First-principles data

According to GGA-PBEsol, NaCP in Cc, monoclinic (remark: doubtful) has a hole mass (harmonic mean over directions) of 1.814 m_e.
According to HLE17, Sn3PbO6 in R3 has a hole mass (harmonic mean over directions) of 1.113 m_e.
At the HSE level, Li2HgPbTe4 in I-42m, tetragonal shows a hole mass (harmonic mean over directions) of 0.224 m_e.
At the r²SCAN level, Li3AgI4 in I-42m, tetragonal shows a hole mass (harmonic mean over directions) of 0.916 m_e.
At the LDA level, Mg2HgO3 in R-3m, rhombohedral shows a hole mass (harmonic mean over directions) of 1.095 m_e.
According to TASK, Rb2In2As2O in C2/m (remark: doubtful) has a hole mass (harmonic mean over directions) of 0.691 m_e.
At the HISS level, ordered K0.5Rb1.5LiBi in Pm, monoclinic shows a hole mass (harmonic mean over directions) of 1.972 m_e, a shear modulus (Hill average) of 6.93 GPa, a Young's modulus (Hill average) of 17.63 GPa, a highest zone-centre vibration of the computed cell of 421.2 cm⁻¹, an energy of mixing from Rb2LiBi and K2LiBi in the Cmcm structure of 2.086 meV/atom and a Poisson's ratio (Hill average) of 0.272.
At the r2SCAN+D3(BJ) level, YSeO in Cmce, orthorhombic shows a hole mass (harmonic mean over directions) of 0.397 m_e.